Compound & Symmetry & Case & Theory & Remark & Result \\
\hline
LiBeAs & P4/nmm & +2% uniaxial strain along [100], other dimensions held & DFT (PBE) & - & harmonic mean of the directional hole effective masses 0.290 mₑ \\
AlSbSe$_2$Te & R3m & - & DFT (LDA) & doubtful: the gap is so narrow that the bands may be inverted & harmonic mean of the directional hole effective masses 0.196 mₑ \\
NaOSbSe & R3m & - & DFT (PBEsol) & - & harmonic mean of the directional hole effective masses 1.126 mₑ \\
Sr2ZrHfO6 & P4/mmm & on the lattice of Sr2ZrTiO6 & DFT (PBE) & doubtful & harmonic mean of the directional hole effective masses 1.206 mₑ \\
Nb$_2$Pd$_3$Se$_8$ & Pbam & - & BLYP & doubtful & harmonic mean of the directional hole effective masses 0.795 mₑ \\
BIn$_4$P$_5$ & Cm & +2% equibiaxial strain in (001), other strain components zero & DFT (PBE) & - & harmonic mean of the directional hole effective masses 0.094 mₑ; strain-induced change in total energy 8.085 meV/atom; mean in-plane stress (negative in compression) 2.796 GPa \\
GaN$_8$Y$_7$ & P$\bar{6}$m2 & - & LAK & - & harmonic mean of the directional hole effective masses 0.387 mₑ \\
HfO$_8$SiZr$_2$ & Pmmm & - & mBJ & - & harmonic mean of the directional hole effective masses 3.171 mₑ \\
MgO$_4$Zn$_3$ & P3m1 & uniaxially strained by +1.6% along [1$\bar{1}$00] & WC & - & harmonic mean of the directional hole effective masses 0.681 mₑ \\
TiWO5 & Pm & +1% biaxial strain in the (001) plane & optB88-vdW & - & harmonic mean of the directional hole effective masses 1.928 mₑ \\
Mg$_5$O$_7$Zn$_2$ & C2/m & - & DFT (r2SCAN) & - & harmonic mean of the directional hole effective masses 1.578 mₑ \\
cubic perovskite GeI$_3$K & - & - & DFT (PBEsol) & doubtful: the gap is so narrow that the bands may be inverted & harmonic mean of the directional hole effective masses 0.026 mₑ \\
Ga$_5$InS$_6$ & Cm & - & PBE+D3(BJ) & - & harmonic mean of the directional hole effective masses 0.376 mₑ \\
AlIn$_3$P$_4$ & R3m & - & DFT (PBEsol) & - & harmonic mean of the directional hole effective masses 0.186 mₑ \\
HLiNb$_2$O$_6$ & R3 & - & AM05 & - & harmonic mean of the directional hole effective masses 1.797 mₑ \\
half-Heusler FeSbTa & - & - & DFT (PBEsol) & - & harmonic mean of the directional hole effective masses 0.928 mₑ; G$_H$ 95.72 GPa; VRH Young's modulus 246.4 GPa; C$_{11}$ 356.9 GPa; C$_{12}$ 111.1 GPa \\
HfMgO$_{12}$Sc$_6$ & C2 & -1.5% equibiaxial strain in (001) & DFT (PBE) & doubtful & harmonic mean of the directional hole effective masses 2.829 mₑ \\
Pb3ZrTi2O9 & Pm & +3% shear strain between [100] and [010] & DFT (r2SCAN) & doubtful & harmonic mean of the directional hole effective masses 0.562 mₑ \\
AlGaP$_2$ & P3m1 & +1% equibiaxial strain in (0001) & DFT (PBE) & - & harmonic mean of the directional hole effective masses 0.333 mₑ; strain-induced change in total energy 2.007 meV/atom; mean in-plane stress (negative in compression) 1.712 GPa \\
LaSi2NbO8 & I-4m2 & +0.8% biaxial strain in the (100) plane & DFT (PBEsol) & doubtful & harmonic mean of the directional hole effective masses 1.179 mₑ \\
beta-O$_7$V$_2$Zn$_2$ & - & uniaxially strained by -3.6% along [100] & rSCAN & doubtful & harmonic mean of the directional hole effective masses 2.960 mₑ \\
Al$_2$InN$_6$Sc$_3$ & P$\bar{1}$ & ordering with P$\bar{1}$ symmetry, 43% of pairs unlike & WC & - & harmonic mean of the directional hole effective masses 0.488 mₑ \\
GaS & P-6m2 & on the lattice of GaSe & PBE+D3 & - & harmonic mean of the directional hole effective masses 0.668 mₑ \\
M'-O$_4$TaY & P2/c & -1% equibiaxial strain in (100) & DFT (PBEsol) & - & harmonic mean of the directional hole effective masses 1.808 mₑ; strain-induced change in total energy 2.378 meV/atom; mean in-plane stress (negative in compression) -2.846 GPa \\